First-principles data

CdTeMoO$_6$ [P$\bar{4}$2$_1$m, tetragonal], freestanding sheet, 1 layer by r2SCAN+D3(BJ) => hole effective mass (harmonic mean over directions) 3.557 mₑ
Pb5S4Se [R-3m] by DFT-PBE (remark: doubtful) => hole effective mass (harmonic mean over directions) 0.143 mₑ